Relaxed structures from a DFT study of these cases:
- methoxo(methyl)bis(methylcyclopentadienyl)hafnium adsorbed on 4H-SiC(0001), with one OH on each top Si atom
- the reaction O-H* + Hf(MeCp)2Me(OMe) → O-Hf(MeCp)2(OMe)* + CH4 (Hf(MeCp)2Me(OMe) = methoxo(methyl)bis(methylcyclopentadienyl)hafnium) on 4H-SiC(0001), with one OH on each top Si atom
- the reaction O-H* + Hf(MeCp)2Me(OMe) → O-Hf(MeCp)2Me* + MeOH (Hf(MeCp)2Me(OMe) = methoxo(methyl)bis(methylcyclopentadienyl)hafnium) on 4H-SiC(0001), with one OH on each top Si atom

They can include metastable forms and reference structures, such as a clean host or a free molecule. Learned potentials proposed many of the starting structures, and made any amorphous part.

A slab (C62H44HfO13Si48), relaxed in r2SCAN+rVV10 with the first 36 atoms held:
168
Lattice="10.6518 0 0 -5.3259 9.2248 0 0 0 35" pbc="T T F"
H 0 0 6
H 5.326 0 6
H 2.663 1.538 6
H 7.989 1.538 6
H 0 3.075 6
H 5.326 3.075 6
H -2.663 4.613 6
H 2.663 4.613 6
H 0 6.15 6
H 5.326 6.15 6
H -2.663 7.688 6
H 2.663 7.688 6
C 0 0 7.098
C 5.326 0 7.098
C 2.663 1.537 7.098
C 7.989 1.537 7.098
C 0 3.075 7.098
C 5.326 3.075 7.098
C -2.663 4.612 7.098
C 2.663 4.612 7.098
C 0 6.15 7.098
C 5.326 6.15 7.098
C -2.663 7.687 7.098
C 2.663 7.687 7.098
Si 3.551 0 7.729
Si 8.876 0 7.729
Si 0.888 1.537 7.729
Si 6.214 1.537 7.729
Si -1.775 3.075 7.729
Si 3.551 3.075 7.729
Si 0.888 4.612 7.729
Si 6.214 4.612 7.729
Si -1.775 6.15 7.729
Si 3.551 6.15 7.729
Si -4.438 7.687 7.729
Si 0.888 7.687 7.729
C 3.551 0.001 9.617
C 8.876 0.001 9.617
C 0.888 1.536 9.617
C 6.214 1.536 9.617
C -1.775 3.076 9.617
C 3.551 3.076 9.617
C 0.888 4.611 9.617
C 6.214 4.611 9.617
C -1.775 6.151 9.617
C 3.551 6.151 9.617
C -4.438 7.686 9.617
C 0.888 7.686 9.617
Si 2.663 1.539 10.246
Si 7.989 1.539 10.246
Si 0 3.073 10.246
Si 5.326 3.073 10.247
Si -2.663 4.614 10.247
Si 2.663 4.614 10.246
Si 0 6.148 10.246
Si 5.326 6.148 10.246
Si -2.663 7.689 10.246
Si 2.663 7.689 10.246
Si 0 9.223 10.246
Si 5.326 9.223 10.245
C 2.663 1.543 12.128
C 7.989 1.542 12.129
C 0.001 3.07 12.129
C 5.326 3.071 12.131
C -2.663 4.617 12.131
C 2.663 4.617 12.129
C 0 6.145 12.129
C 5.326 6.145 12.13
C -2.663 7.692 12.129
C 2.663 7.692 12.129
C 0 9.22 12.129
C 5.326 9.22 12.128
Si 1.775 0.007 12.762
Si 7.102 0.006 12.764
Si 4.438 1.531 12.764
Si 9.764 1.531 12.762
Si 1.776 3.082 12.764
Si 7.101 3.081 12.766
Si -0.887 4.606 12.764
Si 4.438 4.606 12.765
Si -3.551 6.156 12.764
Si 1.775 6.157 12.765
Si -0.887 7.681 12.764
Si 4.438 7.681 12.765
C 1.779 0.019 14.651
C 7.107 0.016 14.654
C 4.443 1.52 14.656
C 9.769 1.52 14.651
C 1.782 3.093 14.656
C 7.106 3.092 14.66
C -0.881 4.594 14.657
C 4.442 4.596 14.657
C -3.546 6.167 14.655
C 1.78 6.167 14.656
C -0.883 7.671 14.655
C 4.443 7.67 14.658
Si 2.675 1.557 15.264
Si 8.001 1.555 15.264
Si 0.012 3.052 15.263
Si 5.336 3.055 15.268
Si -2.65 4.633 15.263
Si 2.673 4.633 15.268
Si 0.01 6.131 15.266
Si 5.338 6.13 15.266
Si -2.653 7.71 15.26
Si 2.674 7.707 15.268
Si -5.315 9.206 15.264
Si 0.013 9.206 15.265
O 2.777 1.628 16.914
O 8.138 1.609 16.908
O 0.106 2.952 16.914
O 5.432 2.984 16.915
O -2.54 4.72 16.91
O 2.767 4.711 16.918
O 0.117 6.056 16.913
O 5.435 6.051 16.917
O -2.56 7.799 16.905
O 2.778 7.775 16.916
O -5.202 9.141 16.913
O 0.135 9.141 16.91
H 1.982 2.004 17.324
H -0.649 2.469 17.288
H 4.644 2.599 17.329
H 1.975 5.1 17.324
H 7.317 5.087 17.328
H -0.672 5.685 17.34
H 4.625 5.699 17.321
H -3.326 8.239 17.307
H 1.988 8.155 17.332
H 4.666 8.766 17.342
H 7.357 1.935 17.381
H -0.658 8.804 17.353
H -1.794 3.297 18.865
H -3.708 6.778 18.917
H -0.933 7.62 19.104
H 6.302 4.031 19.152
H 0.543 4.329 19.266
H 3.702 0.001 19.404
H 1.139 5.974 19.577
C 8.276 3.197 19.769
C 6.934 3.62 19.925
C -1.329 8.282 19.876
C 0.659 5.101 20.039
C -3.567 6.947 19.975
H 0.068 2.152 20.38
O -0.565 5.454 20.594
C -2.49 7.656 20.574
H -0.522 8.496 20.578
H 1.334 4.71 20.81
H 5.257 6.02 20.856
C 8.746 2.7 21.007
C 6.181 6.56 21.001
C -0.546 2.142 21.281
C 6.566 3.385 21.273
Hf -2.354 5.199 21.281
H -0.612 1.107 21.625
H 5.606 3.596 21.72
C 7.683 2.827 21.935
C -2.704 7.634 21.965
H -0.019 2.708 22.052
C -3.927 6.961 22.232
H -2.037 8.05 22.705
H 7.725 2.547 22.977
H 6.3 6.785 23.209
C -1.762 5.051 23.452
H -1.086 4.206 23.623
H -1.231 5.957 23.759
H -2.605 4.925 24.141

A slab (C61H40HfO13Si48), relaxed in r2SCAN+rVV10 with the first 36 atoms held:
163
Lattice="10.6518 0 0 -5.3259 9.2248 0 0 0 35" pbc="T T F"
H 0 0 6
H 5.326 0 6
H 2.663 1.538 6
H 7.989 1.538 6
H 0 3.075 6
H 5.326 3.075 6
H -2.663 4.613 6
H 2.663 4.613 6
H 0 6.15 6
H 5.326 6.15 6
H -2.663 7.688 6
H 2.663 7.688 6
C 0 0 7.098
C 5.326 0 7.098
C 2.663 1.537 7.098
C 7.989 1.537 7.098
C 0 3.075 7.098
C 5.326 3.075 7.098
C -2.663 4.612 7.098
C 2.663 4.612 7.098
C 0 6.15 7.098
C 5.326 6.15 7.098
C -2.663 7.687 7.098
C 2.663 7.687 7.098
Si 3.551 0 7.729
Si 8.876 0 7.729
Si 0.888 1.537 7.729
Si 6.214 1.537 7.729
Si -1.775 3.075 7.729
Si 3.551 3.075 7.729
Si 0.888 4.612 7.729
Si 6.214 4.612 7.729
Si -1.775 6.15 7.729
Si 3.551 6.15 7.729
Si -4.438 7.687 7.729
Si 0.888 7.687 7.729
C 3.552 0.002 9.616
C 8.878 0 9.618
C 0.886 1.534 9.62
C 6.218 1.537 9.615
C -1.774 3.077 9.617
C 3.548 3.074 9.615
C 0.886 4.607 9.616
C 6.212 4.615 9.617
C -1.775 6.155 9.615
C 3.551 6.15 9.617
C -4.439 7.688 9.619
C 0.892 7.686 9.617
Si 5.329 0 10.24
Si 2.661 1.537 10.249
Si 7.995 1.539 10.249
Si 5.325 3.073 10.238
Si -2.662 4.618 10.24
Si 2.661 4.612 10.243
Si 0.002 6.146 10.239
Si -2.664 7.694 10.248
Si -0.001 3.069 10.252
Si 5.324 6.153 10.251
Si 2.668 7.688 10.251
Si 5.324 9.222 10.255
C 2.658 1.538 12.135
C 7.998 1.542 12.135
C -0.001 3.063 12.141
C 5.323 3.07 12.114
C -2.662 4.622 12.119
C 2.661 4.614 12.123
C 0.003 6.142 12.117
C 5.322 6.154 12.139
C -2.665 7.701 12.133
C 2.67 7.69 12.138
C 0.005 9.223 12.117
C 5.323 9.218 12.142
Si 7.098 3.085 12.74
Si 4.436 4.605 12.75
Si -0.878 7.681 12.741
Si 1.76 0.011 12.789
Si 7.105 0.004 12.759
Si 4.437 1.53 12.753
Si 9.773 1.518 12.798
Si 1.778 3.08 12.769
Si -0.887 4.606 12.756
Si -3.551 6.161 12.756
Si 1.777 6.154 12.759
Si 4.441 7.693 12.803
C 7.114 0.015 14.643
C 4.443 1.52 14.642
C 7.098 3.103 14.615
C -0.884 4.596 14.646
C 4.44 4.591 14.632
C -3.542 6.179 14.648
C 1.78 6.159 14.647
C -0.861 7.672 14.617
C 1.758 0.022 14.691
C 9.781 1.502 14.711
C 1.784 3.088 14.661
C 4.445 7.681 14.721
Si 7.992 1.569 15.226
Si 5.335 3.056 15.231
Si -2.656 4.633 15.228
Si 0.012 6.13 15.247
Si 5.335 6.122 15.249
Si -2.624 7.724 15.209
Si 0.022 9.208 15.241
Si 2.678 1.553 15.278
Si 0.014 3.057 15.268
Si 2.676 4.629 15.254
Si 2.662 7.699 15.288
Si 5.334 9.19 15.468
O -2.413 7.882 16.84
O 2.869 1.607 16.915
O 7.992 1.735 16.858
O 0.127 3.026 16.909
O 5.439 2.973 16.89
O -2.592 4.711 16.881
O 2.801 4.716 16.907
O 5.403 5.95 16.888
O 0.088 6.062 16.903
O 2.639 7.729 16.935
O 0.128 9.123 16.893
O -5.231 9.095 17.121
H 7.157 2.121 17.178
H 4.571 5.574 17.224
H 4.655 2.548 17.277
H -0.658 2.66 17.338
H 7.19 4.901 17.27
H 2.004 5.089 17.315
H -0.701 5.657 17.294
H 1.781 8.046 17.266
H -3.155 8.349 17.252
H -0.692 8.759 17.268
H 2.089 1.657 17.502
H -3.324 6.64 18.182
H 7.814 0.578 18.479
H 8.55 3.293 18.543
H 3.565 0.161 19.12
C -3.697 6.98 19.123
O 1.324 1.3 19.204
Hf 5.387 9.025 19.233
H -0.548 3.517 19.342
H 5.064 5.814 19.347
H -1.002 7.806 19.326
C 8.356 0.609 19.405
H 2.637 2.855 19.409
C -1.565 3.141 19.473
C 5.76 6.535 19.745
C -1.699 8.514 19.777
C 9.06 1.72 19.928
C 1.969 2.237 20.019
C -3.032 7.87 19.991
H -2.046 3.772 20.228
H 2.707 7.773 20.195
C 3.157 8.748 20.313
H 1.247 2.898 20.511
H -1.275 8.847 20.726
H 2.565 1.745 20.797
C 5.702 7.123 21.012
C -3.85 8.003 21.145
C 9.64 1.297 21.152
C 3.913 9.207 21.413
H 4.939 6.93 21.744
H -0.414 1.916 21.805
H -3.625 8.618 22.006
H 4.162 8.66 22.305

A slab (C61H40HfO13Si48), relaxed in r2SCAN+rVV10 with the first 36 atoms held:
163
Lattice="10.6518 0 0 -5.3259 9.2248 0 0 0 35" pbc="T T F"
H 0 0 6
H 5.326 0 6
H 2.663 1.538 6
H 7.989 1.538 6
H 0 3.075 6
H 5.326 3.075 6
H -2.663 4.613 6
H 2.663 4.613 6
H 0 6.15 6
H 5.326 6.15 6
H -2.663 7.688 6
H 2.663 7.688 6
C 0 0 7.098
C 5.326 0 7.098
C 2.663 1.537 7.098
C 7.989 1.537 7.098
C 0 3.075 7.098
C 5.326 3.075 7.098
C -2.663 4.612 7.098
C 2.663 4.612 7.098
C 0 6.15 7.098
C 5.326 6.15 7.098
C -2.663 7.687 7.098
C 2.663 7.687 7.098
Si 3.551 0 7.729
Si 8.876 0 7.729
Si 0.888 1.537 7.729
Si 6.214 1.537 7.729
Si -1.775 3.075 7.729
Si 3.551 3.075 7.729
Si 0.888 4.612 7.729
Si 6.214 4.612 7.729
Si -1.775 6.15 7.729
Si 3.551 6.15 7.729
Si -4.438 7.687 7.729
Si 0.888 7.687 7.729
C 3.551 0 9.616
C 8.877 0.001 9.617
C 0.887 1.535 9.617
C 6.214 1.536 9.616
C -1.775 3.076 9.616
C 3.55 3.076 9.618
C 0.888 4.611 9.615
C 6.214 4.612 9.618
C -1.775 6.151 9.619
C 3.552 6.152 9.617
C 0.889 7.686 9.617
C 6.213 7.686 9.617
Si 2.662 1.537 10.246
Si 7.989 1.539 10.246
Si 0 3.074 10.244
Si 5.327 3.073 10.245
Si -2.663 4.614 10.247
Si 2.663 4.616 10.245
Si 0.002 6.147 10.246
Si 5.326 6.15 10.249
Si -2.665 7.69 10.247
Si 2.665 7.688 10.247
Si 0.001 9.223 10.245
Si 5.326 9.222 10.248
C 2.661 1.539 12.127
C 7.991 1.541 12.129
C 0.002 3.073 12.124
C 5.328 3.07 12.127
C -2.662 4.615 12.131
C 2.663 4.621 12.128
C 0.003 6.145 12.131
C 5.326 6.147 12.135
C -2.667 7.693 12.129
C 2.666 7.691 12.132
C 0 9.219 12.127
C 5.324 9.219 12.131
Si 1.767 0.006 12.775
Si 7.103 0.003 12.759
Si -0.882 1.534 12.763
Si 4.436 1.532 12.757
Si 1.778 3.083 12.756
Si 7.103 3.079 12.764
Si -0.886 4.605 12.764
Si 4.438 4.604 12.761
Si -3.549 6.155 12.765
Si 1.778 6.16 12.771
Si -0.892 7.678 12.757
Si 4.439 7.684 12.779
C -0.879 1.531 14.645
C 4.44 1.52 14.644
C 1.785 3.095 14.636
C 4.443 4.588 14.648
C -0.892 7.666 14.642
C 1.764 0.018 14.671
C 7.107 0.012 14.651
C 7.109 3.086 14.664
C -0.881 4.597 14.656
C -3.543 6.163 14.656
C 1.784 6.175 14.676
C 4.445 7.673 14.68
Si 8.011 1.548 15.237
Si -0.001 9.201 15.238
Si 2.67 1.558 15.255
Si 5.336 3.047 15.266
Si 0.021 3.059 15.267
Si -2.647 4.629 15.266
Si 2.678 4.626 15.259
Si 0.005 6.133 15.262
Si 5.338 6.12 15.256
Si -2.661 7.712 15.26
Si 2.683 7.717 15.283
Si 5.313 9.224 15.333
O 8.126 1.547 16.905
O 2.763 1.651 16.904
O 5.457 2.966 16.913
O 0.229 3.05 16.889
O -2.551 4.677 16.919
O 2.796 4.705 16.912
O 5.443 5.972 16.895
O 0.11 6.075 16.912
O -2.572 7.793 16.912
O 0.085 9.117 16.873
O 5.231 9.216 16.943
O 2.73 7.861 16.969
H 1.984 2.106 17.27
H 7.481 2.13 17.337
H 4.686 2.565 17.343
H 1.966 4.973 17.335
H 7.291 5.022 17.327
H 4.656 5.564 17.29
H -0.686 5.725 17.342
H 1.825 7.961 17.322
H -3.3 8.298 17.305
H -0.685 8.748 17.332
H -0.408 2.637 17.523
H 6.685 0.714 18.459
Hf 9.326 0.091 18.608
H 6.303 7.152 18.605
H 0.921 7.322 18.912
H 2.3 0.496 19.037
O -0.885 1.964 19.002
H 3.867 6.301 19.336
C 7.009 0.202 19.361
C 5.681 7.61 19.353
H 0.713 3.173 19.471
C 1.037 8.137 19.616
C 4.396 7.156 19.735
C -0.286 2.916 19.842
H 7.255 2.93 19.838
H -0.893 3.827 19.856
C 1.965 0.289 20.056
C -4.658 8.771 20.096
H -2.572 8.926 20.534
C 6.835 0.959 20.6
H 1.902 1.237 20.589
C 3.912 8.026 20.738
C 7.187 2.4 20.792
H -0.189 2.55 20.866
C 0.608 8.106 20.917
C 4.886 9.021 20.946
H 2.954 7.967 21.228
H 8.149 2.533 21.295
H 6.437 2.904 21.405
H 0.139 7.266 21.414
C 6.225 0.146 21.525
H 10.122 0.616 21.644
H 5.977 0.425 22.542

A slab (C48H24O12Si48), relaxed in r2SCAN+rVV10 with the first 36 atoms held:
132
Lattice="10.6518 0 0 -5.3259 9.2248 0 0 0 35" pbc="T T F"
H 0 0 6
H 5.326 0 6
H 2.663 1.538 6
H 7.989 1.538 6
H 0 3.075 6
H 5.326 3.075 6
H -2.663 4.613 6
H 2.663 4.613 6
H 0 6.15 6
H 5.326 6.15 6
H -2.663 7.688 6
H 2.663 7.688 6
C 0 0 7.098
C 5.326 0 7.098
C 2.663 1.537 7.098
C 7.989 1.537 7.098
C 0 3.075 7.098
C 5.326 3.075 7.098
C -2.663 4.612 7.098
C 2.663 4.612 7.098
C 0 6.15 7.098
C 5.326 6.15 7.098
C -2.663 7.687 7.098
C 2.663 7.687 7.098
Si 3.551 0 7.729
Si 8.876 0 7.729
Si 0.888 1.537 7.729
Si 6.214 1.537 7.729
Si -1.775 3.075 7.729
Si 3.551 3.075 7.729
Si 0.888 4.612 7.729
Si 6.214 4.612 7.729
Si -1.775 6.15 7.729
Si 3.551 6.15 7.729
Si -4.438 7.687 7.729
Si 0.888 7.687 7.729
C 3.551 0.001 9.617
C 8.877 0.001 9.617
C 0.888 1.536 9.617
C 6.214 1.536 9.617
C -1.775 3.076 9.617
C 3.551 3.076 9.617
C 0.888 4.611 9.617
C 6.214 4.611 9.617
C -1.775 6.151 9.617
C 3.551 6.151 9.617
C -4.438 7.686 9.617
C 0.888 7.686 9.617
Si 2.663 1.539 10.246
Si 7.989 1.539 10.246
Si 0 3.073 10.246
Si 5.326 3.073 10.246
Si -2.663 4.614 10.246
Si 2.663 4.614 10.246
Si 0 6.148 10.246
Si 5.326 6.148 10.246
Si -2.663 7.689 10.246
Si 2.663 7.689 10.246
Si -5.326 9.223 10.246
Si 0 9.223 10.246
C 2.663 1.542 12.129
C 7.989 1.542 12.129
C 0 3.07 12.129
C 5.326 3.07 12.129
C -2.663 4.617 12.129
C 2.663 4.617 12.129
C 0.001 6.145 12.129
C 5.326 6.145 12.129
C -2.662 7.692 12.129
C 2.663 7.692 12.129
C 0.001 9.22 12.129
C 5.326 9.22 12.129
Si 1.776 0.006 12.764
Si 7.102 0.006 12.764
Si 4.439 1.531 12.764
Si 9.765 1.531 12.764
Si 1.776 3.081 12.764
Si 7.102 3.081 12.764
Si -0.887 4.606 12.764
Si 4.439 4.606 12.764
Si -3.55 6.156 12.764
Si 1.776 6.156 12.764
Si -0.887 7.681 12.764
Si 4.439 7.681 12.764
C 1.781 0.017 14.655
C 7.107 0.017 14.656
C 4.444 1.52 14.655
C 9.77 1.52 14.656
C 1.781 3.092 14.655
C 7.107 3.092 14.656
C -0.882 4.595 14.655
C 4.444 4.595 14.656
C -3.544 6.167 14.655
C 1.782 6.167 14.655
C -0.881 7.67 14.655
C 4.444 7.67 14.655
Si 2.676 1.557 15.264
Si 8.002 1.557 15.265
Si 0.013 3.055 15.264
Si 5.339 3.055 15.265
Si -2.65 4.632 15.265
Si 2.676 4.632 15.264
Si 0.013 6.13 15.264
Si 5.339 6.13 15.264
Si -2.65 7.707 15.264
Si 2.676 7.707 15.264
Si -5.313 9.205 15.265
Si 0.013 9.205 15.264
O 2.779 1.633 16.913
O 8.105 1.633 16.913
O 0.116 2.979 16.913
O 5.442 2.978 16.913
O -2.547 4.708 16.913
O 2.779 4.708 16.913
O 0.116 6.054 16.913
O 5.442 6.054 16.913
O -2.547 7.783 16.913
O 2.779 7.782 16.913
O -5.209 9.128 16.913
O 0.116 9.129 16.913
H 1.98 2 17.324
H 7.307 2 17.324
H -0.682 2.612 17.323
H 4.645 2.609 17.324
H 1.98 5.073 17.324
H 7.306 5.075 17.324
H -0.682 5.688 17.324
H 4.643 5.687 17.323
H -3.345 8.15 17.324
H 1.98 8.149 17.324
H -0.682 8.759 17.324
H 4.644 8.762 17.324

A slab (C61H40HfO12Si48), relaxed in r2SCAN+rVV10 with the first 36 atoms held:
162
Lattice="10.6518 0 0 -5.3259 9.2248 0 0 0 35" pbc="T T F"
H 0 0 6
H 5.326 0 6
H 2.663 1.538 6
H 7.989 1.538 6
H 0 3.075 6
H 5.326 3.075 6
H -2.663 4.613 6
H 2.663 4.613 6
H 0 6.15 6
H 5.326 6.15 6
H -2.663 7.688 6
H 2.663 7.688 6
C 0 0 7.098
C 5.326 0 7.098
C 2.663 1.537 7.098
C 7.989 1.537 7.098
C 0 3.075 7.098
C 5.326 3.075 7.098
C -2.663 4.612 7.098
C 2.663 4.612 7.098
C 0 6.15 7.098
C 5.326 6.15 7.098
C -2.663 7.687 7.098
C 2.663 7.687 7.098
Si 3.551 0 7.729
Si 8.876 0 7.729
Si 0.888 1.537 7.729
Si 6.214 1.537 7.729
Si -1.775 3.075 7.729
Si 3.551 3.075 7.729
Si 0.888 4.612 7.729
Si 6.214 4.612 7.729
Si -1.775 6.15 7.729
Si 3.551 6.15 7.729
Si -4.438 7.687 7.729
Si 0.888 7.687 7.729
C 3.553 0.002 9.62
C 8.877 0 9.615
C 0.892 1.537 9.617
C 6.212 1.533 9.62
C 3.55 3.077 9.615
C 8.876 3.072 9.615
C 0.885 4.615 9.618
C 6.212 4.607 9.616
C -1.775 6.152 9.616
C 3.548 6.154 9.615
C -4.433 7.686 9.617
C 0.886 7.689 9.62
Si 7.987 1.534 10.248
Si 0 3.074 10.241
Si 5.323 3.068 10.249
Si -2.661 4.612 10.237
Si 2.662 4.615 10.241
Si 5.325 6.148 10.236
Si 2.66 7.692 10.249
Si -5.324 9.223 10.239
Si 2.669 1.54 10.25
Si -0.003 6.154 10.252
Si -2.656 7.69 10.252
Si -0.001 9.223 10.259
C 2.672 1.542 12.136
C 7.986 1.535 12.133
C 0.001 3.072 12.121
C 5.321 3.062 12.134
C -2.659 4.615 12.112
C 2.661 4.617 12.12
C 5.324 6.144 12.111
C -0.005 6.155 12.142
C -2.652 7.692 12.141
C 2.657 7.697 12.135
C -5.324 9.221 12.115
C -0.001 9.22 12.151
Si 9.767 1.531 12.749
Si 7.102 3.084 12.746
Si 4.437 4.606 12.748
Si 7.1 6.15 12.741
Si 4.44 7.682 12.744
Si 1.775 0.009 12.756
Si 7.088 0.007 12.796
Si 4.444 1.519 12.805
Si 1.776 3.08 12.757
Si -0.887 4.608 12.757
Si 1.774 6.153 12.758
Si -0.878 7.694 12.814
C 1.776 0.021 14.635
C -0.876 1.523 14.635
C 1.779 3.092 14.643
C 7.108 3.098 14.623
C -0.882 4.598 14.649
C 4.441 4.599 14.634
C -3.553 6.153 14.614
C 1.78 6.16 14.643
C 4.448 7.671 14.628
C 7.094 0.019 14.707
C 4.45 1.51 14.724
C -0.872 7.689 14.747
Si 8.008 1.574 15.233
Si 0.012 3.057 15.246
Si 5.345 3.07 15.241
Si -2.654 4.636 15.242
Si 2.678 4.626 15.245
Si 5.337 6.13 15.235
Si -2.68 7.696 15.238
Si 2.681 7.697 15.229
Si 5.334 9.206 15.237
Si 2.663 1.555 15.273
Si 0.018 6.123 15.277
Si 0.019 9.22 15.494
O 2.67 1.639 16.917
O 8.141 1.779 16.866
O 0.099 2.978 16.902
O 5.527 3.075 16.878
O -2.553 4.732 16.895
O 2.798 4.68 16.897
O 0.162 5.976 16.928
O 5.403 6.08 16.891
O -2.791 7.688 16.859
O 2.799 7.701 16.876
O 5.388 9.111 16.896
H 7.354 2.209 17.24
H -3.639 8.025 17.19
H 4.667 8.567 17.249
O 0.131 9.212 17.152
H 1.87 2.068 17.266
H -0.704 2.583 17.281
H 1.993 5.034 17.305
H 7.327 5.172 17.287
H -0.594 5.497 17.301
H 4.619 5.653 17.271
H 1.998 8.051 17.296
H 4.75 2.813 17.39
H 8.456 0.206 18.297
H -1.682 6.864 18.497
H 2.399 0.019 18.609
H 3.739 2.44 19.044
H 2.019 6.342 19.096
C 7.936 0.207 19.233
H 5.43 2.98 19.221
Hf 5.366 0.103 19.267
H 3.682 6.845 19.32
C -1.676 7.538 19.333
C -2.364 8.772 19.395
H 7.614 2.379 19.539
C 4.69 2.251 19.557
C 2.69 6.875 19.773
C 7.499 1.365 19.892
C 2.274 8.295 20.02
H 0.051 5.512 20.098
H 4.518 2.473 20.613
C -0.992 7.335 20.552
C 3.223 0.113 20.661
H 2.727 6.319 20.709
H 2.846 1.057 21.018
C -0.33 6.061 20.96
C 6.896 0.97 21.11
C 1.66 8.794 21.195
C -1.259 8.465 21.369
H -1.058 5.415 21.46
H 0.494 6.215 21.657
H 6.459 1.626 21.846
H 1.328 8.189 22.022
H -0.89 8.623 22.371

A slab (C61H40HfO12Si48), relaxed in r2SCAN+rVV10 with the first 36 atoms held:
162
Lattice="10.6518 0 0 -5.3259 9.2248 0 0 0 35" pbc="T T F"
H 0 0 6
H 5.326 0 6
H 2.663 1.538 6
H 7.989 1.538 6
H 0 3.075 6
H 5.326 3.075 6
H -2.663 4.613 6
H 2.663 4.613 6
H 0 6.15 6
H 5.326 6.15 6
H -2.663 7.688 6
H 2.663 7.688 6
C 0 0 7.098
C 5.326 0 7.098
C 2.663 1.537 7.098
C 7.989 1.537 7.098
C 0 3.075 7.098
C 5.326 3.075 7.098
C -2.663 4.612 7.098
C 2.663 4.612 7.098
C 0 6.15 7.098
C 5.326 6.15 7.098
C -2.663 7.687 7.098
C 2.663 7.687 7.098
Si 3.551 0 7.729
Si 8.876 0 7.729
Si 0.888 1.537 7.729
Si 6.214 1.537 7.729
Si -1.775 3.075 7.729
Si 3.551 3.075 7.729
Si 0.888 4.612 7.729
Si 6.214 4.612 7.729
Si -1.775 6.15 7.729
Si 3.551 6.15 7.729
Si -4.438 7.687 7.729
Si 0.888 7.687 7.729
C 3.554 0.002 9.62
C 8.877 0 9.615
C 0.892 1.537 9.617
C 6.212 1.533 9.62
C 3.55 3.077 9.615
C 8.876 3.072 9.615
C 0.885 4.615 9.618
C 6.212 4.607 9.615
C -1.775 6.152 9.616
C 3.548 6.154 9.615
C -4.433 7.686 9.616
C 0.886 7.689 9.62
Si 7.987 1.534 10.248
Si 0 3.074 10.241
Si 5.323 3.068 10.249
Si -2.661 4.612 10.237
Si 2.662 4.615 10.241
Si 5.326 6.147 10.236
Si 2.66 7.692 10.249
Si -5.324 9.224 10.238
Si 2.669 1.54 10.25
Si -0.003 6.154 10.253
Si -2.656 7.69 10.252
Si -0.001 9.223 10.259
C 2.673 1.542 12.137
C 7.986 1.535 12.133
C 0.001 3.072 12.122
C 5.321 3.062 12.134
C -2.659 4.615 12.113
C 2.661 4.617 12.12
C 5.324 6.144 12.111
C -0.005 6.155 12.142
C -2.652 7.693 12.141
C 2.658 7.697 12.135
C -5.324 9.221 12.115
C -0.001 9.22 12.151
Si 9.767 1.531 12.749
Si 7.102 3.084 12.747
Si 4.437 4.606 12.748
Si 7.1 6.149 12.742
Si 4.44 7.682 12.744
Si 1.775 0.009 12.756
Si 7.089 0.007 12.796
Si 4.444 1.519 12.805
Si 1.776 3.081 12.756
Si -0.888 4.608 12.758
Si 1.774 6.154 12.758
Si -0.878 7.694 12.816
C 1.775 0.021 14.635
C -0.876 1.523 14.636
C 1.779 3.093 14.644
C 7.108 3.098 14.624
C -0.883 4.597 14.649
C 4.441 4.599 14.633
C -3.553 6.153 14.615
C 1.78 6.161 14.644
C 4.448 7.671 14.628
C 7.094 0.019 14.706
C 4.45 1.51 14.725
C -0.873 7.689 14.749
Si 8.007 1.575 15.233
Si 0.012 3.057 15.247
Si 5.345 3.07 15.241
Si -2.655 4.637 15.243
Si 2.678 4.626 15.244
Si 5.336 6.13 15.235
Si -2.681 7.697 15.24
Si 2.681 7.697 15.229
Si 5.333 9.205 15.237
Si 2.662 1.555 15.273
Si 0.018 6.123 15.278
Si 0.021 9.22 15.495
O 2.667 1.638 16.917
O 8.139 1.779 16.867
O 0.099 2.977 16.902
O 5.524 3.076 16.878
O -2.553 4.733 16.896
O 2.8 4.679 16.896
O 0.161 5.969 16.928
O 5.398 6.078 16.891
O -2.797 7.691 16.86
O 2.796 7.707 16.876
O 5.387 9.109 16.896
H 7.351 2.207 17.242
H -3.641 8.04 17.188
H 4.669 8.56 17.248
O 0.142 9.211 17.152
H 1.865 2.062 17.267
H -0.704 2.581 17.282
H 1.99 5.022 17.305
H 7.328 5.174 17.288
H -0.593 5.484 17.298
H 4.615 5.644 17.268
H 1.997 8.068 17.292
H 4.744 2.823 17.391
H 8.477 0.216 18.304
H -1.653 6.872 18.473
H 2.423 0.021 18.616
H 3.746 2.426 19.05
H 2.088 6.349 19.074
C 7.956 0.209 19.239
H 5.433 2.977 19.225
Hf 5.386 0.098 19.27
H 3.742 6.858 19.346
C -1.65 7.533 19.319
C -2.341 8.766 19.397
H 7.612 2.377 19.549
C 4.699 2.242 19.56
C 2.738 6.877 19.773
C 7.509 1.362 19.901
C 2.307 8.292 20.023
H 0.097 5.511 20.053
C -0.96 7.319 20.533
H 4.527 2.463 20.616
C 3.248 0.092 20.669
H 2.754 6.312 20.704
C -0.29 6.043 20.922
H 2.873 1.032 21.038
C 6.906 0.957 21.117
C 1.686 8.781 21.198
H -1.016 5.385 21.41
C -1.23 8.438 21.365
H 0.53 6.192 21.625
H 6.455 1.604 21.852
H 1.356 8.17 22.021
H -0.86 8.586 22.368
